Computed values

YbGa2Ge3 (Cmc2_1, #36)
functional: r²SCAN
plasma frequency: 1.16 eV
rms Fermi velocity: 2.49 ×10⁵ m/s
resistivity times mean free path: 100 ×10⁻¹⁶ Ω m²
lowest plasma frequency: 0.76 eV
highest plasma frequency: 1.49 eV
resistivity times mean free path along best axis: 69.8 ×10⁻¹⁶ Ω m²

Sc3Nb (I4/mmm, #139)
functional: r²SCAN
plasma frequency: 2.37 eV
rms Fermi velocity: 2.40 ×10⁵ m/s
resistivity times mean free path: 24.4 ×10⁻¹⁶ Ω m²
lowest plasma frequency: 2.14 eV
highest plasma frequency: 2.78 eV
resistivity times mean free path along best axis: 18.6 ×10⁻¹⁶ Ω m²